a Si dangling bond (backed by two Si and one O) with added Cl near the interface of HfO2/SiO2 on Si(001), 0.6 Å into the Si from interface 1, the upper (001) face of Si against SiO2 by r²SCAN (remark: one site in one model; the site was built around H, so may be tight; a lower structure may be missing; not checked against measurements) -> passivation reaction energy ΔE_r (products minus reactants, Cl2 molecules as the atom reservoir, E_F at mid-gap of Si) -2.69 eV, energy change on passivation by HCl, giving off 1/2 H2, with the Fermi level at the centre of the silicon band gap (negative if energy is released) -1.72 eV
exchange reaction MoO2I2(g) + AlH3(g) → MoH(O)2I(g) + AlH2I(g) by PBE0-D3(BJ)//ωB97X-D3(BJ) (remark: not checked against measurements) -> molar reaction enthalpy Δ_rH at T = 298 K -15.9 kJ/mol
zinc-blende SiGe (F-43m), interstitial B, an ordered alloy, charge 0, spin 1/2, about Cs symmetry by PBEsol on HSE06 geometries (remark: this charge is never the stable one) -> combined contribution of all boron atoms to the net spin magnetisation 0.01 electrons, combined contribution of all germanium atoms to the net spin magnetisation 0.62 electrons, combined contribution of all silicon atoms to the net spin magnetisation 0.36 electrons
α-cristobalite SiO2(101) with 4.9 single silanols per nm², surface O atom (bonded to H and Si, and to Hf of the adsorbate; level with the adsorbate-free surface's top heavy atom) beside the adsorbed product of the step Hf-O-H* + HfCl4 → Hf-O-HfCl3* + HCl (earlier: HfCl4 binds at O-H and loses Cl as HCl, then H2O replaces the grafted group's Cl with OH, releasing HCl (three times)), coverage 0.61 per nm² by r²SCAN on r²SCAN+rVV10 geometries (remark: the product may have lower forms) -> ground-state Bader charge of O -1.47 e, Bader charge on core-ionised O, counting the hole's positive charge -0.90 e
HCl on AlN(0001), top Al atoms three-quarters NH2-terminated and one-quarter NH3-terminated, coverage 1.00 per nm², reacted: split into Cl (unbound) and H (on N), 1 Cl-H bond opened by ωB97M-V//r²SCAN+rVV10 (remark: not checked against measurements; the slab has an unscreened polarization field; other products may be lower) -> reactive adsorption energy from the gas (negative if exothermic) -1.07 eV
β-Ga2O3, P_Ga center, Ga tetrahedral site, q = +2 by HSE -> on-site IFC of P (softest axis) 55.3 eV/Å², on-site force constant of P along the intermediate principal axis 60.6 eV/Å², on-site force constant of P along the stiffest direction 63.2 eV/Å²
wurtzite InN (P6_3mc, no. 186), La_In center, μ_La − μ_La(elemental) = -2.83 eV, μ_In − μ_In(elemental) = 0 eV by r²SCAN with HSE06 band edges (remark: an unsure finite-size correction; not checked against measurements) -> formation energy in the 0 charge state with the Fermi level at the valence band maximum 0.55 eV, formation energy (E_F = E_g/2) 0.55 eV
amorphous indium gallium zinc oxide with an atomic ratio of In:Ga:Zn = 4:2:3, Zn atom (bonded to 4 O; 3.91 Å from the defect) at interstitial H (charge -1; as a hydroxyl; nearest metals Ga at 2.4 Å, Zn at 2.6 Å, Zn at 2.8 Å, In at 2.9 Å and Ga at 3.0 Å) by LAK on r²SCAN geometries (remark: such values missed their lab check; a learned potential made the glass; metals trap two of the electrons, and in HSE06 such forms are almost never as stable as charge +1) -> ⁶⁷Zn quadrupole coupling C_Q (eQV_zz/h) -13.8 MHz
dissociative electron ionisation of an isolated GaCl2(OCH2CF3) molecule into GaCl2⁺, neutral OCH2CF3 and 2 outgoing electrons by r²SCAN-D4//ωB97X-D3(BJ) (remark: not checked against measurements) -> thermochemical threshold E_th(0 K) 11.84 eV
wurtzite Al0.67Sc0.33N containing 4.17 at.% gadolinium relative to total cations, unstressed, disorder represented by a single Al30Sc16Gd2N48 quasirandom cell by r²SCAN -> clamped static relative permittivity perpendicular to the c axis 9.86, ε_33^S (static) 13.58
aqueous conversion of [GeCl2(OH)2(H2O)] (trigonal bipyramidal, singlet) to [GeCl2(OH)2] (tetrahedral, singlet), balancing H2O in the liquid state by LC-ωPBE-D3(BJ)/SMD//B3LYP-D4 with no outer waters (remark: not checked against measurements) -> standard Gibbs energy change at 25 °C -24.4 kJ/mol
SiF3I adsorption on Si-terminated MnP-type RhSi(011), axes ordered b < a < c by detailed balance with unit sticking on r²SCAN+rVV10//rev-vdW-DF2 (remark: the same calculation in rev-vdW-DF2 missed its lab check on binding energies) -> log10 of the desorption rate constant in s⁻¹ at 200 °C 11.3, log10 of the desorption rate constant in s⁻¹ at 300 °C 12.0, log10 of the desorption rate constant in s⁻¹ at 400 °C 12.5